1. AgAuZn (Cm): DFT (r2SCAN) unscreened free-electron (Drude) plasma energy 8.61 eV, lowest principal unscreened plasma frequency 8.18 eV, −Re(ε)/Im(ε) at a wavelength of 633 nm 2.8, total solar absorptance of an opaque surface 16 %, visible light transmittance of a 10 nm film 41 %, spectral width of the hyperbolic regime 0.00 eV